Calculated properties

Al (space group Fm-3m), Br trapped at a vacancy, Br next to 12 Al | r2SCAN meta-GGA | q$_{Bader}$(Br) -1.05 e | bromine atomic volume V from Bader partitioning 22.9 Å³